Simulation summary

Within r2SCAN+rVV10, the reaction Te(C2H5)2(g) → TeC2H5* + C2H5* (dissociative adsorption; TeC2H5 goes to the Sb atom and C2H5 to the Ga atom) at two bonded surface atoms (bare Ga and bare Sb) on clean (110) surface of GaSb (1.58 nm² supercell) (remark: not checked against measurements) is found to have a ΔE$_{ads}$ before reaction (negative if bound) of -1.37 eV, a reaction energy ΔE, separated reactants → product of -0.70 eV and a reaction energy at the most stable site found, from separated reactants to product of -1.49 eV. Within harmonic transition-state theory on RPBE//rev-vdW-DF2, the reaction Ni(dmap)2* → Ni(dmap)* + dmap* on Al/Ni-terminated NiAl(110) precovered with 21.9 Ni per nm² (1.64 nm² cell, dmap: 1-dimethylamino-2-propoxide) (remark: may include the slab's own magnetism; the program warned about an electronic state; DFT didn't follow the whole path; may be too fast, as any rise to the separated fragments isn't counted) is found to have a log₁₀ of the forward rate constant k$_{f}$ (s⁻¹) at 200 °C of 12.4, a log₁₀ of the forward rate constant k$_{f}$ (s⁻¹) at 300 °C of 12.6, a log₁₀ of the forward rate constant k$_{f}$ (s⁻¹) at 400 °C of 12.6 and a reactive sticking coefficient at 300 °C (log10) of -1.2. A surface O atom (bonded to 3 Zr, and to Ti of the adsorbate; 0.8 Å below the adsorbate-free surface's top heavy atom) beside the adsorbed product of the step O-H* + TiCl4 → O-TiCl3* + HCl on hydroxylated monoclinic ZrO$_{2}$(-111) surface (4.5 bridging OH/nm²) (adsorption density 0.75 nm⁻²) was studied in r2SCAN on r2SCAN+rVV10 geometries (remark: the product may have lower forms), where its ground-state Bader charge of O equals -1.33 e and its Bader charge on core-ionised O, counting the hole's positive charge equals -0.84 e. gaseous Hf(GeH3)(NMe2)3⁻ (doublet, anion of: tris(dimethylamido)(germyl)hafnium) was studied in ωB97X-D3(BJ) (remark: the ion is at best metastable), where its internuclear separation R(Hf–Ge) equals 2.777 angstrom, its smallest hafnium–nitrogen internuclear separation (central atom to ligand) equals 2.081 angstrom, its longest Hf–N distance from the central atom to a ligand equals 2.098 angstrom, its smallest angle subtended at hafnium by its germanium and nitrogen neighbours equals 95 deg, its widest angle at hafnium between Hf–Ge and Hf–N bonds equals 140 deg and its smallest N–Hf–N bond angle equals 100 deg. The reaction Si(SiH3)4(g) + H* → Si(SiH3)3* + SiH4(g) (exchange with a surface group; the two bonds swap partners) at a surface Ge atom next to Ge on H-covered Si(001)-2×1 (2.36 nm² supercell) was studied in HSE06-D3(BJ)//r2SCAN+rVV10 (remark: not checked against measurements), where its reaction energy from separated reactants to separated products equals -0.94 eV. Si$_{2}$H$_{6}$* + Cl* → SiH$_{3}$SiH$_{2}$* + HCl* on Ni/Si-terminated NiSi(111) with 6.9 Cl/nm² precoverage (supercell area of 1.16 nm²) was studied in optB88-vdW//rev-vdW-DF2 (remark: not checked against measurements; the layer rearranges into a higher form than its reference, and a lower one may exist), where its energy change of the surface reaction, each species adsorbed on its own equals 0.22 eV. an antiparallel bilayer of CdI2-type ZnCl2 sliding from AbC AcB to AbC BaC stacking (sites lettered from the bottom, anions in capitals) was studied in DFT (LDA) (remark: not checked against measurements), where its C$_{11}$ (2D, monolayer) equals 50.1 N/m and its C$_{12}$ (2D, monolayer) equals 17.7 N/m. HCOOH on C$_{6}$H$_{6}$-precovered Mo(321) (1.2 C$_{6}$H$_{6}$/nm²) (supercell area of 1.67 nm²) was studied in r2SCAN+rVV10//rev-vdW-DF2 (remark: the same calculation in rev-vdW-DF2 missed its lab check on clean surfaces; the clean surface's cell may differ in width), where its change in adsorbate binding energy from the clean surface (positive = weakened, negative = strengthened) equals -0.05 eV. Within B2GP-PLYP-D3(BJ)//ωB97X-D3(BJ), gaseous PtCp2 (name: bis(cyclopentadienyl)platinum) (remark: this method's mean absolute error is over its lab check's limit) is found to have an adiabatic ionisation potential (AIP) of 5.97 eV. The etch step (*Ge)(*GeH)GeF2 + F(g) → (*GeH)GeF3 + *Ge• (F• breaking the Ge-Ge back bond; once the site has reacted with 1 HF) on Ge(110) terminated with one H per outermost Ge atom (1.36 nm² supercell) was studied in RPBE//r2SCAN+rVV10 (remark: not checked against measurements), where its ΔE$_{rxn}$ (separated reactants → product) equals -3.65 eV. Within LAK on r2SCAN geometries, an O atom (bonded to 2 Ga and 1 Zn; 3.41 Å from the defect) at an O vacancy (charge +2; the missing O was bonded to 4 Zn; nearest metals Zn at 1.8 Å, Zn at 2.1 Å, Zn at 2.4 Å, Zn at 2.5 Å and Ga at 3.0 Å) in amorphous Ga-Zn mixed oxide with a molar Ga-to-Zn ratio of 1:1 (remark: such values missed their lab check; a learned potential made the glass) is found to have a ¹⁷O NMR quadrupolar coupling parameter C_Q of 4.83 MHz. Within rev-vdW-DF2, an ordered monolayer of the carboxylic acid C12H24O2 (R-COOH → RCOO* + ½ H2, R = undecyl) on pristine Ag(111) (2-molecule cell, 3.97 molecules/nm²) (remark: this kind of calculation missed its lab check; such tilts were far too large) is found to have an average angle between the molecular tails and the surface normal of 49.5 deg. Within G0W0@ωB97X-D3(BJ)//ωB97X-D3(BJ), gaseous InMe(NHtBu) (name: (tert-butylamido)(methyl)indium) (remark: not checked against measurements) is found to have a binding energy of the occupied level numbered 19 from the HOMO, degenerate sets counted once of 24.0 eV, a binding energy of the occupied level numbered 20 from the HOMO, degenerate sets counted once of 24.2 eV and a binding energy of the occupied level numbered 21 from the HOMO, degenerate sets counted once of 26.8 eV. Within r2SCAN molecular dynamics, the recoil ejection of Ga from the surface of rearranged form of bare β-Ga2O3(010) (kick along the outward normal to the Ga atom, which has 4 Ga-O bonds to the surface and lies 0.29 Å below the highest atom, 1.37 nm² cell at 0 K, one trajectory after a recoil of 14.6 eV) is found to have a restoring force F acting on the recoiling Ga atom at 78.19 fs of 1.41 eV/Å, a restoring force F acting on the recoiling Ga atom at 91.75 fs of 1.01 eV/Å and a restoring force F acting on the recoiling Ga atom at 109.16 fs of 0.69 eV/Å. The etch step (*O)SiF3 + ClF3(g) → *OClF2 + SiF4(g) (ClF3 breaking the last Si-O back bond; once the site has reacted with 1 HF) on α-quartz SiO$_{2}$(0001) with a geminal silanol density of 9.7 nm⁻² (cell area 1.44 nm²) was studied in transition-state theory on HSE06-D3(BJ)//r2SCAN+rVV10 (remark: r2SCAN+rVV10 missed its lab check on barriers; a lower path may exist), where its base-10 logarithm of the reaction rate in s⁻¹ per unoccupied site, starting from the gaseous reactant at 1 Torr and 25 °C equals -20.3, its base-10 logarithm of the reaction rate in s⁻¹ per unoccupied site, starting from the gaseous reactant at 1 Torr and 250 °C equals -11.8, its base-10 logarithm of the reaction rate in s⁻¹ per unoccupied site, starting from the gaseous reactant at 1 Torr and 600 °C equals -7.1, its log10 of the rate constant in s⁻¹ for reaction from the adsorbed state at 25 °C equals -13.9, its log10 of the rate constant in s⁻¹ for reaction from the adsorbed state at 250 °C equals -3.5 and its log10 of the rate constant in s⁻¹ for reaction from the adsorbed state at 600 °C equals 2.0. Within ωB97X-D3(BJ), gas-phase MoO$_{2}$F$_{2}$ + CH$_{3}$CH(CH$_{3}$)OH ⟶ MoO$_{2}$(CH$_{3}$CH(CH$_{3}$)O)F + HF is found to have a ΔS$_{r}$(T = 298 K, P = 1 bar) of -29.3 J/(mol K) and a ZPE correction to ΔH$_{rxn}$ of -6.1 kJ/mol. Al(C2H5)3 adsorbed on Al-terminated RuAl(100) precovered with 2.5 Me-amd per nm² (1.61 nm² cell, Me-amd: N,N'-dimethylacetamidinate) was studied in r2SCAN+rVV10//rev-vdW-DF2 (remark: the same calculation in rev-vdW-DF2 missed its lab check on clean surfaces; the clean surface's cell may differ in width), where its change in adsorbate binding energy from the clean surface (positive = weakened, negative = strengthened) equals 0.61 eV. Within PBEsol on rescaled r2SCAN geometries, a free-standing wire, 2.03 nm across and running along [110], of cubic Al$_{3}$Sc (scandium trialuminide) [Pm-3m] (110 atoms per unit cell, composition Al$_{82}$Sc$_{28}$) (remark: a slightly lower magnetic state may exist) is found to have a DOS at E$_{F}$ of 0.596 states/(eV atom). An O atom (bonded to 1 In and 2 Zn at 1.87 to 2.03 Å) in amorphous In-Zn mixed oxide with a molar In-to-Zn ratio of 5:1 (defect-free, melt-quenched sample 6) was studied in r2SCAN with semicore states (remark: such values missed their lab check; a learned potential made the glass), where its ¹⁷O NMR quadrupolar coupling parameter C_Q equals 4.11 MHz. Within r2SCAN on HSE06 geometries, Co substituting for Sn ($\mathrm{Co_{Sn}}$) in cassiterite (stannic oxide) (charge 0, spin 1/2, about D2h symmetry, nucleus: Sn with 6 O at 2.04 to 2.11 Å, 3.66 Å from the atom with the most spin, mean of 4 alike) is found to have a Voronoi atomic spin population ρ of -0.001 electrons. Sb_1 on Al(111) was studied in DFT-PBEsol (remark: the same calculation in r2SCAN+rVV10 missed its lab check on barriers), where its E$_{a}$ for hopping along the fast-diffusion direction equals 0.197 eV. Within ωB97M-V//ωB97X-D3(BJ), the gas-phase reaction of (acac)Ir(cod) with SiH$_{2}$Cl$_{2}$ to form Ir(SiHCl$_{2}$)(cod) and enolic acetylacetone (Hacac: acetylacetone (enol), acac: acetylacetonate, cod: 1,5-cyclooctadiene) (remark: not checked against measurements) is found to have a TS enthalpy at 298 K relative to separated reactants (singlet pathway, step 2 of 2) of 40.3 kJ/mol. interstitial H near the Al$_{2}$SiO$_{5}$/GaN(0001) interface (interface 2: Al$_{2}$SiO$_{5}$ on the (000-1) N-terminated face of GaN, site 5.1 Å into the GaN, bonded to 1 N at q = +1, to 3 Ga at q = -1) was studied in DFT-r2SCAN (remark: one site in one model; one charge is only metastable; the same calculation in HSE06 missed its lab check), where its ε(+1/0) − E$_{VBM}$, GaN equals 3.71 eV and its ε(+1/-1) − E$_{VBM}$, GaN equals 2.58 eV. Within HSE06 on r2SCAN geometries, Be_i at the Lomer dislocation in cubic Si (silicon) [Fd-3m] (Burgers vector 1/2⟨110⟩, line along ⟨110⟩, glide plane (001), core structure: 5/7 ring, one defect per 15.4 Å of line) (remark: the same calculation in r2SCAN missed its lab check; may be much too strong, as the cell's other dislocations add to the shear; the clean core has a lower form, which was corrected for; the crystal between the cell's cores is strongly sheared) is found to have a defect–dislocation interaction energy, attraction counted as positive, Fermi energy 0.23 eV above the valence band edge of 0.63 eV and a defect–dislocation interaction energy, attraction counted as positive, Fermi energy 0.93 eV above the valence band edge of 1.26 eV.